First-principles data

tetragonal SrTiO3 in I4/mcm, #140, point defect Cr_Ti, charge -1, spin 3/2, about C1 symmetry, nucleus: Ti with 6 O at 1.91 to 2.02 Å, 3.88 Å from the atom with the most spin, mean of 3 alike | r2SCAN on HSE06 geometries (remark: hardly checked against measurements for such a metal; some of the distortion may be the host's own; its structure isn't quite that of the measured centre; in a test radical the isotropic part was over 25% off the all-electron value) | A_iso(⁴⁷Ti): 0.85 MHz | ⁴⁷Ti anisotropic hyperfine coupling b (A∥ = a + 2b): -0.05 MHz
rutile TiO2, point defect Os_Ti, charge +2, spin 1, about C2h symmetry, nucleus: Ti with 6 O at 1.90 to 2.10 Å, 3.65 Å from the atom with the most spin, mean of 2 alike | HSE (remark: hardly checked against measurements for such a metal) | A_iso(⁴⁷Ti): -1.59 MHz | ⁴⁷Ti anisotropic hyperfine coupling b (A∥ = a + 2b): -0.28 MHz
baddeleyite-type HfO2, N_O-Ti_Hf pair, charge 0, spin 1/2, on the O site with 3 Hf at a mean 2.08 Å, about C1 symmetry, nucleus: Ti with 6 O at 1.87 to 2.29 Å and 1 N at 1.95 Å, part of the defect, 1.95 Å from the atom with the most spin | DD-PBE0 on HSE06 geometries (remark: transition-metal guests' couplings missed their lab check; this charge is never the stable one) | A_iso(⁴⁷Ti): 4.29 MHz | ⁴⁷Ti anisotropic hyperfine coupling b (A∥ = a + 2b): -0.39 MHz